r²SCAN+rVV10 predicts that the reaction MoO2Cl2 → MoO2Cl* + Cl* at a full inhibitor layer of ethanol (bound by EtOH → C2H5O* + ½ H2; 4.2 per nm²) on bare Pt(111) (1.67 nm² cell) (remark: not checked against measurements; the inhibitors move aside, over an unknown barrier; the reference layer relaxed to a lower form) has a final-state energy with products adsorbed, relative to reactants at infinite separation of -1.06 eV.
B2GP-PLYP-D3(BJ)//ωB97X-D3(BJ) gives gaseous CdMe2 (name: dimethylcadmium) a vertical ionization energy of 8.95 eV.